gas-phase reaction Ru(EtCp)Et(CO)2 + SiH4 → Ru(EtCp)H(CO)2 + SiH3Et; transition-state theory on CCSD(T)//PBE0-D3(BJ) (remark: not checked against measurements; oxidative addition wasn't searched); log10 of the rate per molecule in s⁻¹ under 100 Pa of the co-reactant (200 °C) -32.4; log10 of the rate per molecule in s⁻¹ under 100 Pa of the co-reactant (300 °C) -26.3; log10 of the rate per molecule in s⁻¹ under 100 Pa of the co-reactant (400 °C) -22.0
gas-phase reaction Sn(OEt)4 + H2S → Sn(OEt)3(SH) + EtOH; transition-state theory on ωB97M(2)//PBE0-D3(BJ) (remark: not checked against measurements; the barrier from the reactants' complex may be much higher); log10 of the rate per molecule in s⁻¹ under 100 Pa of the co-reactant (200 °C) 0.8; log10 of the rate per molecule in s⁻¹ under 100 Pa of the co-reactant (300 °C) 1.0; log10 of the rate per molecule in s⁻¹ under 100 Pa of the co-reactant (400 °C) 1.2
gas-phase reaction SiH(NMe2)3 + H2O → SiH(NMe2)2(OH) + HNMe2; transition-state theory on PBE0-D3(BJ) (remark: not checked against measurements; the barrier from the reactants' complex may be much higher); log10 of the rate per molecule in s⁻¹ under 100 Pa of the co-reactant (200 °C) -5.1; log10 of the rate per molecule in s⁻¹ under 100 Pa of the co-reactant (300 °C) -3.9; log10 of the rate per molecule in s⁻¹ under 100 Pa of the co-reactant (400 °C) -3.0
gas-phase reaction CoCp2 + H2O → CoCp(OH) + CpH; transition-state theory on ωB97M-V//PBE0-D3(BJ) (remark: not checked against measurements; unsure, as CCSD(T) disagrees; a ground state's spin is unsure; the products need a change of spin; the barrier from the reactants' complex may be much higher); log10 of the rate per molecule in s⁻¹ under 100 Pa of the co-reactant (200 °C) -10.3; log10 of the rate per molecule in s⁻¹ under 100 Pa of the co-reactant (300 °C) -8.0; log10 of the rate per molecule in s⁻¹ under 100 Pa of the co-reactant (400 °C) -6.3
gas-phase reaction Co(MeCp)(chd) + H2 → CoH(chd) + MeCpH, chd: 1,3-cyclohexadiene; transition-state theory on ωB97M-V//PBE0-D3(BJ) (remark: not checked against measurements; the products need a change of spin; oxidative addition wasn't searched); log10 of the rate per molecule in s⁻¹ under 100 Pa of the co-reactant (200 °C) -19.2; log10 of the rate per molecule in s⁻¹ under 100 Pa of the co-reactant (300 °C) -15.2; log10 of the rate per molecule in s⁻¹ under 100 Pa of the co-reactant (400 °C) -12.4
gas-phase reaction NiCl2 + NH3 → NiCl(NH2) + HCl; transition-state theory on ωB97M(2)//PBE0-D3(BJ) (remark: not checked against measurements; the saddle lies below the separated products; the barrier from the reactants' complex may be much higher); log10 of the rate per molecule in s⁻¹ under 100 Pa of the co-reactant (200 °C) -3.4; log10 of the rate per molecule in s⁻¹ under 100 Pa of the co-reactant (300 °C) -2.0; log10 of the rate per molecule in s⁻¹ under 100 Pa of the co-reactant (400 °C) -1.0
gas-phase reaction Ti(OEt)4 + NH3 → Ti(NH2)(OEt)3 + EtOH; transition-state theory on CCSD(T)//PBE0-D3(BJ) (remark: not checked against measurements; the saddle lies below the separated products; the barrier from the reactants' complex may be much higher); log10 of the rate per molecule in s⁻¹ under 100 Pa of the co-reactant (200 °C) -4.0; log10 of the rate per molecule in s⁻¹ under 100 Pa of the co-reactant (300 °C) -2.9; log10 of the rate per molecule in s⁻¹ under 100 Pa of the co-reactant (400 °C) -2.1
gas-phase reaction TaH5 + NH3 → TaH4(NH2) + H2; transition-state theory on ωB97M(2)//ωB97M-V (remark: not checked against measurements; the reactants first form a complex; the barrier from the reactants' complex may be much higher); log10 of the rate per molecule in s⁻¹ under 100 Pa of the co-reactant (300 °C) 6.3; log10 of the rate per molecule in s⁻¹ under 100 Pa of the co-reactant (400 °C) 5.8
gas-phase reaction B(OMe)3 + H2O → B(OH)(OMe)2 + MeOH; transition-state theory on CCSD(T)//PBE0-D3(BJ) (remark: not checked against measurements; the barrier from the reactants' complex may be much higher); log10 of the rate per molecule in s⁻¹ under 100 Pa of the co-reactant (200 °C) -8.3; log10 of the rate per molecule in s⁻¹ under 100 Pa of the co-reactant (300 °C) -6.4; log10 of the rate per molecule in s⁻¹ under 100 Pa of the co-reactant (400 °C) -5.0
the gas-phase reaction La(Me-amd)3 + H2O → La(OH)(Me-amd)2 + HMe-amd, Me-amd: N,N'-dimethylacetamidinato; transition-state theory on PBE0-D3(BJ) (remark: not checked against measurements; the saddle lies below the separated products; the reactants first form a complex; the barrier from the reactants' complex may be much higher); log10 of the rate per molecule in s⁻¹ under 100 Pa of the co-reactant (300 °C) 6.1; log10 of the rate per molecule in s⁻¹ under 100 Pa of the co-reactant (400 °C) 5.2
gas-phase reaction SbH3 + HF → SbH2F + H2; transition-state theory on CCSD(T)//PBE0-D3(BJ) (remark: not checked against measurements; the barrier from the reactants' complex may be much higher); log10 of the rate per molecule in s⁻¹ under 100 Pa of the co-reactant (200 °C) -13.8; log10 of the rate per molecule in s⁻¹ under 100 Pa of the co-reactant (300 °C) -10.6; log10 of the rate per molecule in s⁻¹ under 100 Pa of the co-reactant (400 °C) -8.4
gas-phase reaction SnMe(NMe2)3 + NH3 → SnMe(NH2)(NMe2)2 + HNMe2; transition-state theory on ωB97M-V//PBE0-D3(BJ) (remark: not checked against measurements; the barrier from the reactants' complex may be much higher); log10 of the rate per molecule in s⁻¹ under 100 Pa of the co-reactant (200 °C) -3.6; log10 of the rate per molecule in s⁻¹ under 100 Pa of the co-reactant (300 °C) -2.5; log10 of the rate per molecule in s⁻¹ under 100 Pa of the co-reactant (400 °C) -1.8
the gas-phase reaction AlH3(NEtMe2) + HF → AlH2F(NEtMe2) + H2; transition-state theory on r2SCAN-D4//PBE0-D3(BJ) (remark: not checked against measurements; the reactants first form a complex; the barrier from the reactants' complex may be much higher); log10 of the rate per molecule in s⁻¹ under 100 Pa of the co-reactant (200 °C) 4.1; log10 of the rate per molecule in s⁻¹ under 100 Pa of the co-reactant (300 °C) 3.7; log10 of the rate per molecule in s⁻¹ under 100 Pa of the co-reactant (400 °C) 3.5
gas-phase reaction SiMe3Cl + HF → SiMe3F + HCl; transition-state theory on ωB97M(2)//PBE0-D3(BJ) (remark: not checked against measurements; the barrier from the reactants' complex may be much higher); log10 of the rate per molecule in s⁻¹ under 100 Pa of the co-reactant (200 °C) -9.8; log10 of the rate per molecule in s⁻¹ under 100 Pa of the co-reactant (300 °C) -7.6; log10 of the rate per molecule in s⁻¹ under 100 Pa of the co-reactant (400 °C) -6.0
gas-phase reaction Y(OEt)3 + NH3 → Y(NH2)(OEt)2 + EtOH; transition-state theory on ωB97M(2)//PBE0-D3(BJ) (remark: not checked against measurements; the saddle lies below the separated products; the reactants first form a complex; the barrier from the reactants' complex may be much higher); log10 of the rate per molecule in s⁻¹ under 100 Pa of the co-reactant (200 °C) -1.0; log10 of the rate per molecule in s⁻¹ under 100 Pa of the co-reactant (300 °C) 0.6; log10 of the rate per molecule in s⁻¹ under 100 Pa of the co-reactant (400 °C) 1.7
gas-phase reaction SiMe3(OEt) + HF → SiMe2F(OEt) + CH4; transition-state theory on ωB97M(2)//PBE0-D3(BJ) (remark: not checked against measurements; the barrier from the reactants' complex may be much higher); log10 of the rate per molecule in s⁻¹ under 100 Pa of the co-reactant (200 °C) -12.6; log10 of the rate per molecule in s⁻¹ under 100 Pa of the co-reactant (300 °C) -10.0; log10 of the rate per molecule in s⁻¹ under 100 Pa of the co-reactant (400 °C) -8.2